DFT results

| compound | space group | theory | result |
|---|---|---|---|
| La2MgSn9 | #123 | r²SCAN | field gradient Vzz (La) 1.11 ×10²¹ V/m²; field gradient's asymmetry (La) 0.00; quadrupole coupling size (La) 5.55 MHz; highest NQR line (La) 1.19 MHz; field gradient Vzz (Mg) -0.11 ×10²¹ V/m²; field gradient's asymmetry (Mg) 0.00 |
| Cr4Ir5V | #123 | r²SCAN | field gradient Vzz (V) 0.48 ×10²¹ V/m²; field gradient's asymmetry (V) 0.00; quadrupole coupling size (V) 0.609 MHz; highest NQR line (V) 0.131 MHz |
| GeV3 | #123 | r²SCAN | field gradient Vzz (Ge) 2.51 ×10²¹ V/m²; field gradient's asymmetry (Ge) 0.00; quadrupole coupling size (Ge) 11.9 MHz; highest NQR line (Ge) 1.98 MHz |
| AgF6PdSr | #163 | r²SCAN | field gradient Vzz (Ag) 2.41 ×10²¹ V/m²; field gradient's asymmetry (Ag) 0.00; field gradient Vzz (Sr) 7.56 ×10²¹ V/m²; field gradient's asymmetry (Sr) 0.00; quadrupole coupling size (Sr) 55.7 MHz; highest NQR line (Sr) 9.29 MHz |
| F5LiTh | #88 | r²SCAN | field gradient Vzz (Li) -0.088 ×10²¹ V/m²; field gradient's asymmetry (Li) 0.42; quadrupole coupling size (Li) 0.086 MHz; highest NQR line (Li) 0.044 MHz; field gradient Vzz (Th) -21.3 ×10²¹ V/m²; field gradient's asymmetry (Th) 0.84 |
| majindeite (Mg2Mo3O8) | - | r2SCAN+U | field gradient Vzz (Mo) -8.42 ×10²¹ V/m²; field gradient's asymmetry (Mo) 0.48; quadrupole coupling size (Mo) 4.48 MHz; highest NQR line (Mo) 1.29 MHz |
| BiFe2I8 | #8 | r2SCAN+U+rVV10 | field gradient Vzz (Bi) 4.20 ×10²¹ V/m²; field gradient's asymmetry (Bi) 0.25; quadrupole coupling size (Bi) 42.9 MHz; highest NQR line (Bi) 7.11 MHz |
| MoO(PO4) | P4/n | r2SCAN+U+rVV10 | field gradient Vzz (Mo) 20.4 ×10²¹ V/m²; field gradient's asymmetry (Mo) 0.00; quadrupole coupling size (Mo) 10.8 MHz; highest NQR line (Mo) 3.25 MHz; field gradient Vzz (P) 0.80 ×10²¹ V/m²; field gradient's asymmetry (P) 0.00 |
| CaCoN3 | Pmma | r²SCAN | field gradient Vzz (Ca) -1.26 ×10²¹ V/m²; field gradient's asymmetry (Ca) 0.95; quadrupole coupling size (Ca) 1.25 MHz; highest NQR line (Ca) 0.241 MHz; field gradient Vzz (Co) -6.34 ×10²¹ V/m²; field gradient's asymmetry (Co) 0.44 |
| BGa2LaRu2 | #123 | r²SCAN | field gradient Vzz (La) -14.7 ×10²¹ V/m²; field gradient's asymmetry (La) 0.00; quadrupole coupling size (La) 73.3 MHz; highest NQR line (La) 15.7 MHz; field gradient Vzz (Ru) -7.15 ×10²¹ V/m²; field gradient's asymmetry (Ru) 0.11 |
| CuF6Te | #9 | r2SCAN+U | field gradient Vzz (Cu) -16.8 ×10²¹ V/m²; field gradient's asymmetry (Cu) 0.44; quadrupole coupling size (Cu) 89.1 MHz; highest NQR line (Cu) 46.0 MHz; field gradient Vzz (Te) -34.9 ×10²¹ V/m²; field gradient's asymmetry (Te) 0.13 |
| Pt3Rh2Sc4 | #12 | r²SCAN | field gradient Vzz (Rh) -9.63 ×10²¹ V/m²; field gradient's asymmetry (Rh) 0.48 |
| CaGaIn2Sn | #63 | r²SCAN | field gradient Vzz (Ca) -0.54 ×10²¹ V/m²; field gradient's asymmetry (Ca) 1; quadrupole coupling size (Ca) 0.536 MHz; highest NQR line (Ca) 0.103 MHz; field gradient Vzz (In) 6.32 ×10²¹ V/m²; field gradient's asymmetry (In) 0.11 |
| Gd2I2Te | #166 | r2SCAN+rVV10 | field gradient Vzz (I) 1.50 ×10²¹ V/m²; field gradient's asymmetry (I) 0.24; quadrupole coupling size (I) 25.0 MHz; highest NQR line (I) 7.42 MHz |
| BaSc4O6 | Cmcm | r²SCAN | field gradient Vzz (Ba) -11.6 ×10²¹ V/m²; field gradient's asymmetry (Ba) 0.50; quadrupole coupling size (Ba) 66.2 MHz; highest NQR line (Ba) 34.5 MHz |
| LaPdY | #14 | r²SCAN | field gradient Vzz (La) -6.66 ×10²¹ V/m²; field gradient's asymmetry (La) 0.86; quadrupole coupling size (La) 33.2 MHz; highest NQR line (La) 6.54 MHz; field gradient Vzz (Y) -4.43 ×10²¹ V/m²; field gradient's asymmetry (Y) 0.92 |
| La3RuAg | P-1 | r²SCAN | field gradient Vzz (Ru) -12.4 ×10²¹ V/m²; field gradient's asymmetry (Ru) 0.93; quadrupole coupling size (Ru) 137 MHz; highest NQR line (Ru) 36.7 MHz; field gradient Vzz (Ag) 3.91 ×10²¹ V/m²; field gradient's asymmetry (Ag) 0.73 |
| BaMnSi | P4/nmm | r2SCAN+rVV10 | field gradient Vzz (Ba) 3.39 ×10²¹ V/m²; field gradient's asymmetry (Ba) 0.00; quadrupole coupling size (Ba) 19.4 MHz; highest NQR line (Ba) 9.68 MHz; field gradient Vzz (Mn) 1.73 ×10²¹ V/m²; field gradient's asymmetry (Mn) 0.00 |
| C15H17AuBrN5 | #2 | r2SCAN+rVV10 | field gradient Vzz (Br) 1.12 ×10²¹ V/m²; field gradient's asymmetry (Br) 0.91; quadrupole coupling size (Br) 8.36 MHz; highest NQR line (Br) 4.73 MHz |
| K3CmSb2O6 | #164 | r²SCAN | field gradient Vzz (Sb) -31.4 ×10²¹ V/m²; field gradient's asymmetry (Sb) 0.00; quadrupole coupling size (Sb) 413 MHz; highest NQR line (Sb) 124 MHz; field gradient Vzz (O) 7.55 ×10²¹ V/m²; field gradient's asymmetry (O) 0.17 |
| Ag6F12In | #148 | r²SCAN | field gradient Vzz (Ag) 6.61 ×10²¹ V/m²; field gradient's asymmetry (Ag) 0.39; field gradient Vzz (In) 3.36 ×10²¹ V/m²; field gradient's asymmetry (In) 0.00; quadrupole coupling size (In) 62.7 MHz; highest NQR line (In) 10.4 MHz |
| C16H32CoN2O16P4 | P-1 | r2SCAN+rVV10 | field gradient Vzz (N) 2.34 ×10²¹ V/m²; field gradient's asymmetry (N) 0.17; quadrupole coupling size (N) 1.16 MHz; highest NQR line (N) 0.919 MHz; field gradient Vzz (Co) 10.1 ×10²¹ V/m²; field gradient's asymmetry (Co) 0.52 |
| MgCu2-type Al2Tm | - | r²SCAN | field gradient Vzz (Tm) 0.00 ×10²¹ V/m²; field gradient Vzz (Al) 0.98 ×10²¹ V/m²; field gradient's asymmetry (Al) 0.00; quadrupole coupling size (Al) 3.49 MHz; highest NQR line (Al) 1.05 MHz |
| RaGeTeO6 | P-6c2 | r²SCAN | field gradient Vzz (Te) 2.17 ×10²¹ V/m²; field gradient's asymmetry (Te) 0.00; field gradient Vzz (O) 10.2 ×10²¹ V/m²; field gradient's asymmetry (O) 0.78; quadrupole coupling size (O) 6.30 MHz; highest NQR line (O) 1.73 MHz |